amorphous Al57Si25Mg18 oxide was studied in r2SCAN+rVV10 (remark: a learned potential made the glass), where its mass density (ρ) equals 2.93 g/cm3.

a-Se0.329Sb0.22S0.201Si0.13Ge0.12 was studied in a learned potential, where its mass density (ρ) equals 3.993 g/cm3, its number density equals 33.602 atoms/nm³ and its mean coordination number ⟨r⟩ equals 2.784.

Within r2SCAN+rVV10, a-As0.41Te0.41Ge0.18 (remark: a learned potential made the glass) is found to have a mass density (ρ) of 5.20 g/cm3.

a-O-Al-Si (25 at.% Al and 12.5 at.% Si, balance O) was studied in r2SCAN+rVV10 (remark: a learned potential made the glass), where its ρ equals 2.79 g/cm3.

a-S0.75Ge0.19Se0.06 was studied in r2SCAN+rVV10 (remark: a learned potential made the glass), where its mass density (ρ) equals 2.550 g/cm3, its Young's modulus equals 9.648 GPa, its mean coordination equals 2.380, its bond length averaged over all bonds equals 2.189 Å and its formation energy per atom (E_form) equals -0.124 eV per atom.

Within r2SCAN+rVV10, a-Se0.43Ge0.37In0.2 (remark: a learned potential made the glass) is found to have a mass density (ρ) of 5.30 g/cm3.

amorphous silicon aluminum oxynitride (Si0.94Al0.06O0.266N1.136) was studied in r2SCAN+rVV10 (remark: a learned potential made the glass), where its mass density (ρ) equals 2.955 g/cm3, its Young's modulus equals 220.382 GPa, its ⟨CN_cation⟩ equals 4.048, its bond length averaged over all bonds equals 1.735 Å and its formation energy per atom (E_form) equals -1.381 eV per atom.

a-Zr0.75Al0.13Ti0.12O1.94 was studied in r2SCAN+rVV10 (remark: a learned potential made the glass), where its mass density (ρ) equals 5.038 g/cm3, its Young's modulus equals 133.167 GPa, its ⟨CN_cation⟩ equals 6.144, its bond length averaged over all bonds equals 2.075 Å and its formation energy per atom (E_form) equals -3.561 eV per atom.

amorphous Fe75B18W7 was studied in DFT (r2SCAN) (remark: a learned potential made the glass), where its mass density (ρ) equals 8.561 g/cm3, its mean coordination equals 12.23, its bond length averaged over all bonds equals 2.507 Å and its formation energy per atom (E_form) equals 0.082 eV per atom.

Within r2SCAN+rVV10, a-As0.3S0.26Ge0.24Se0.2 (remark: a learned potential made the glass) is found to have a mass density (ρ) of 3.93 g/cm3.

Within DFT (r2SCAN), Mn0.52Co0.33B0.15 metallic glass (remark: a learned potential made the glass) is found to have a mass density (ρ) of 6.939 g/cm3, a mean coordination of 12.05, a bond length averaged over all bonds of 2.554 Å and a formation energy per atom (E_form) of 0.019 eV per atom.

Within r2SCAN+rVV10, amorphous Ge12As5Se83 (remark: a learned potential made the glass) is found to have a mass density (ρ) of 4.273 g/cm3, a Young's modulus of 14.641 GPa, a mean coordination of 2.290, a bond length averaged over all bonds of 2.379 Å and a formation energy per atom (E_form) of -0.036 eV per atom.

Fe0.51Co0.25B0.24 metallic glass was studied in DFT (r2SCAN) (remark: a learned potential made the glass), where its mass density (ρ) equals 7.574 g/cm3, its mean coordination equals 12.115, its bond length averaged over all bonds equals 2.429 Å and its formation energy per atom (E_form) equals -0.009 eV per atom.

Within r2SCAN+rVV10, a-Si0.73La0.27O1.87 (remark: a learned potential made the glass) is found to have a mass density (ρ) of 3.571 g/cm3, a Young's modulus of 68.518 GPa, a ⟨CN_cation⟩ of 4.746, a bond length averaged over all bonds of 1.967 Å and a formation energy per atom (E_form) of -3.199 eV per atom.

Within r2SCAN+rVV10, amorphous hafnium zirconium magnesium strontium oxynitride (Hf0.46Zr0.34Mg0.12Sr0.08O1.643N0.105) (remark: a learned potential made the glass) is found to have a mass density (ρ) of 7.18 g/cm3.

a-Se0.66As0.24Sn0.1 was studied in r2SCAN+rVV10 (remark: a learned potential made the glass), where its mass density (ρ) equals 4.540 g/cm3, its Young's modulus equals 16.420 GPa, its mean coordination equals 2.483, its bond length averaged over all bonds equals 2.472 Å and its formation energy per atom (E_form) equals -0.101 eV per atom.